When monoclinic LaSbO4 (C2/c) is calculated with DFT-HSE06, the crystallographic density D_x is 6.470 g/cm^3, the average distance from each atom to its closest neighbor is 2.022 Å, the length of lattice vector a is 7.181 Å, the b is 11.34 Å, the unit-cell parameter c is 5.093 Å and the conventional-cell β is 126.5 °.

We ran DFT-PBEsol on tetragonal K6ZnCdH10 (I-42m) and found that its crystallographic density D_x is 2.225 g/cm^3, its average distance from each atom to its closest neighbor is 2.155 Å, its length of lattice vector a is 7.466 Å, its unit-cell parameter c is 11.31 Å, its average distance from Zn to its 4 nearest neighbors is 1.652 Å and its average distance from Cd to its 4 nearest neighbors is 1.805 Å.

We ran DFT-r2SCAN on trigonal Ba2SrFeSn2O9 (P3m1) and found that its crystallographic density D_x is 6.688 g/cm^3, its average distance from each atom to its closest neighbor is 2.156 Å, its length of lattice vector a is 5.717 Å, its unit-cell parameter c is 7.013 Å, its average distance from Sr to its 12 nearest neighbors is 2.839 Å and its average distance from Ba to its 12 nearest neighbors is 2.872 Å.

We ran DFT-r2SCAN on monoclinic CaNbVO6 (Cm) and found that its crystallographic density D_x is 3.975 g/cm^3, its average distance from each atom to its closest neighbor is 1.854 Å, its length of lattice vector a is 9.643 Å, its b is 3.710 Å, its unit-cell parameter c is 7.182 Å and its conventional-cell β is 114.5 °.

We ran r2SCAN+rVV10 on orthorhombic B4P3N (Imm2) and found that its crystallographic density D_x is 2.136 g/cm^3, its average distance from each atom to its closest neighbor is 1.638 Å, its length of lattice vector a is 6.087 Å, its b is 7.333 Å, its unit-cell parameter c is 5.232 Å and its average distance from N to its 3 nearest neighbors is 1.479 Å.

We ran DFT-HSE06 on tetragonal Cs4Ga2H8ClF (I4/mmm) and found that its crystallographic density D_x is 3.150 g/cm^3, its average distance from each atom to its closest neighbor is 2.139 Å, its length of lattice vector a is 9.094 Å, its unit-cell parameter c is 9.353 Å, its average distance from F to its 2 nearest neighbors is 2.081 Å and its average distance from Cl to its 2 nearest neighbors is 2.595 Å.

When Fe4NiInGa (Cm) is calculated with DFT-PBEsol, the crystallographic density D_x is 8.857 g/cm^3, the average distance from each atom to its closest neighbor is 2.408 Å, the average distance from Ga to its 14 nearest neighbors is 2.715 Å and the average distance from In to its 14 nearest neighbors is 2.764 Å.

We ran DFT-PBEsol on rhombohedral Mn3Co2Te6 (R-3) and found that its crystallographic density D_x is 7.989 g/cm^3, its average distance from each atom to its closest neighbor is 2.600 Å, its length of lattice vector a is 6.688 Å, its unit-cell parameter c is 16.87 Å, its average distance from Co to its 7 nearest neighbors is 2.621 Å and its average distance from Mn to its 7 nearest neighbors is 2.702 Å.

We ran DFT-HSE06 on tetragonal Cs2KRbCa4Bi4 (I4mm) and found that its crystallographic density D_x is 4.345 g/cm^3, its average distance from each atom to its closest neighbor is 3.456 Å, its length of lattice vector a is 7.755 Å, its unit-cell parameter c is 17.62 Å, its average distance from Rb to its 14 nearest neighbors is 4.321 Å and its average distance from K to its 14 nearest neighbors is 4.306 Å.

We ran DFT-HSE06 on orthorhombic Sr3Sn2GeF18 (Immm) and found that its crystallographic density D_x is 3.112 g/cm^3, its average distance from each atom to its closest neighbor is 1.973 Å, its length of lattice vector a is 6.115 Å, its b is 8.679 Å, its unit-cell parameter c is 18.40 Å and its average distance from Sn to its 6 nearest neighbors is 1.969 Å.

We ran DFT-r2SCAN on monoclinic Ba2InSnAs (P2_1/m) and found that its crystallographic density D_x is 5.059 g/cm^3, its average distance from each atom to its closest neighbor is 2.886 Å, its length of lattice vector a is 8.230 Å, its b is 4.772 Å, its unit-cell parameter c is 10.18 Å and its conventional-cell β is 106.7 °.

When monoclinic TaV4S8 (C2/m) is calculated with DFT-r2SCAN, the crystallographic density D_x is 4.572 g/cm^3, the average distance from each atom to its closest neighbor is 2.374 Å, the length of lattice vector a is 11.13 Å, the b is 7.086 Å, the unit-cell parameter c is 8.039 Å and the conventional-cell β is 132.7 °.